Calculations on an O atom (neighbours Ga at 1.90 Å (which has 4 O), Zn at 2.14 Å (4 O), In at 2.18 Å (4 O), Zn at 2.22 Å (4 O); 2.51 Å from the defect) at an O vacancy (charge +2; the missing O was bonded to 1 Ga and 3 Zn; nearest metals Zn at 2.1 Å, Zn at 2.1 Å, Ga at 2.1 Å, Zn at 2.3 Å and Ga at 3.1 Å) in amorphous InGaZnO4 with LAK on r2SCAN geometries (remark: such values missed their lab check; a learned potential made the glass; the sign means little, as η is near 1) yield a C_Q(¹⁷O) of -2.39 MHz and an EFG asymmetry parameter η of 0.92.